Compound	Symmetry	System	Functional	Result
GaFeLi2O4	No. 10	-	r²SCAN	max. atomic moment 3.93 Bohr magnetons; saturation magnetization 0.00 T; energy change from FM to the most stable non-FM ordering -11 meV per magnetic atom
LiGe3P3	No. 55	-	G0W0 with spin-orbit coupling	theoretical E_gap 1.60 eV
Pd5Al2Si	Pbam	(100) surface	LDA	E_surf 1.60 J m⁻²
AgPt8Sn7S8	P1	-	r²SCAN	magnetization M 0.00 Bohr magnetons per atom